Simulation summary

Formula	Symmetry	Case	Functional	Remark	Zero-field splitting D (spin-spin part only) [MHz]	Size of the zero-field splitting E (spin-spin part only) [MHz]
4H-SiC	P6₃mc, #186	Sc–Mg defect pair (Sc_Si–Mg_Si), 4H, charge state +1, S = 2, Si(h) and Si(k) sites, approx. Cs symmetry	HSE06	such values missed their lab check; the ground state is unsure; not corrected for spin contamination; values under 150 MHz may be the supercell's	-402	73